DFT results

r²SCAN-D4//ωB97X-D3(BJ) predicts that the gas-phase dissociative ionization e⁻ + AlCl2(dmp) → AlCl2 + dmp⁺ (rearranged) + 2 e⁻ (dmp: 3-dimethylaminopropyl) (remark: not checked against measurements) has a minimum energy thermochemically required for the reaction at 0 K of 9.57 eV.
PBE0-D3(BJ)//ωB97X-D3(BJ) gives the gas-phase DI process e⁻ + NbCl5(PH3) → 2e⁻ + NbCl5⁺ + PH3 (remark: not checked against measurements) a minimum energy thermochemically required for the reaction at 0 K of 10.67 eV.
B2GP-PLYP-D3(BJ)//ωB97X-D3(BJ) predicts that the gas-phase ion-pair formation e⁻ + HfCp(OMe)2 → Hf(OMe)2⁺ + Cp⁻ + e⁻ (remark: not checked against measurements) has a minimum energy thermochemically required for the reaction at 0 K of 8.55 eV.
PBE0-D3(BJ)//ωB97X-D3(BJ) predicts that the gas-phase dissociative ionization e⁻ + FeI(CO)2 → Fe(CO)2⁺ + I + 2 e⁻ (remark: not checked against measurements) has a minimum energy thermochemically required for the reaction at 0 K of 9.50 eV.
B2GP-PLYP-D3(BJ)//ωB97X-D3(BJ) gives the gas-phase dissociative electron attachment e⁻ + Zr(MeCp)(OMe) → Zr(OMe)⁻ + MeCp (remark: not checked against measurements; spin-contaminated) a minimum energy thermochemically required for the reaction at 0 K of 4.37 eV.
CCSD(T)//ωB97X-D3(BJ) predicts that the appearance of O⁺ from gaseous SiOCl under electron impact (co-products: SiCl + 2 e⁻) (remark: not checked against measurements) has a minimum energy thermochemically required for the reaction at 0 K of 19.06 eV.
CCSD(T)//ωB97X-D3(BJ) gives the gas-phase dissociative ionization e⁻ + SiHMe2Cl → SiHMe2⁺ + Cl + 2 e⁻ (remark: not checked against measurements) a minimum energy thermochemically required for the reaction at 0 K of 11.67 eV.
CCSD(T)//ωB97X-D3(BJ) gives the formation of LiI⁻ and neutral LiI by DEA to gaseous [LiI]2 (remark: not checked against measurements) a minimum energy thermochemically required for the reaction at 0 K of 1.15 eV.